When orthorhombic Nb5Ir (Cmmm, No. 65) is calculated with r²SCAN, the formation energy is -0.30 eV atom⁻¹. We ran DFT-LDA on monoclinic KNaIn2I2Br2 (P2/m, No. 10) and found that its formation energy is -1.33 eV atom⁻¹. When tetragonal MgYZn2In (I-4m2, No. 119) is calculated with DFT-LDA, the formation energy is -0.35 eV atom⁻¹. When MgHgTe2 (Pmn21) is calculated with r²SCAN-L, the formation energy is -0.49 eV atom⁻¹.